First-principles data

V_As near the interface of Al₂O₃ with cation-terminated In₀.₅Ga₀.₅As(001), 7.9 Å into the In0.5Ga0.5As from interface 1, the upper cation-terminated (001) face of In0.5Ga0.5As against Al2O3, at a site bonded to 2 Ga + 2 In; r2SCAN (remark: one site in one model; shallow levels aren't counted); q (E_VBM ≤ EF ≤ E_CBM, In₀.₅Ga₀.₅As): 1 e